First-principles data

Q: What does transition-state theory on HSE06-D3(BJ)//r2SCAN+rVV10 give for the reaction HfCl4 → HfCl3* + Cl* at a full inhibitor layer of benzoic acid (bound by PhCOOH + OH* → C7H5O2* + H2O; 5.0 per nm²), less one molecule per cell, on a-HfO2 slab with 6.7 surface OH per nm² (10 Pa gas pressure, 1.19 nm² cell) (remark: not checked against measurements; from a constrained structure, not a true saddle; one patch of a glass that a learned potential made; the product can fall back, so it assumes a further step that takes 1 s; the top may be a constrained point on the way into the layer; with estimated vibrations)?
A: The log10 of the net rate per site in s⁻¹, ignoring competing reactions (150 °C) is -4.4, the log10 of the net rate per site in s⁻¹, ignoring competing reactions (250 °C) is -6.1 and the log10 of the net rate per site in s⁻¹, ignoring competing reactions (350 °C) is -7.3.

Task: estimate the transition-state theory on HSE06-D3(BJ)//r2SCAN+rVV10 result for the reaction Si-H* + Mo(PhEt)2 → Si-Mo(PhEt)(PhEt·H)* (Mo(PhEt)2 = bis(ethylbenzene)molybdenum) on Si-H-terminated α-cristobalite SiO2(101) (4.9 groups/nm²) (10 Pa gas pressure, 1.63 nm² cell) (remark: r2SCAN+rVV10 missed its lab check on sticking probabilities; a lower path may exist; the path runs on past a lower product; the product can fall back, so it assumes a further step that takes 1 s; the saddle may be that of another motion; with estimated vibrations).
Answer: log10 of the net rate per site in s⁻¹, ignoring competing reactions (150 °C) -21.2, log10 of the net rate per site in s⁻¹, ignoring competing reactions (250 °C) -19.7, log10 of the net rate per site in s⁻¹, ignoring competing reactions (350 °C) -18.7 and log10 of the net rate per site in s⁻¹, ignoring competing reactions (450 °C) -17.9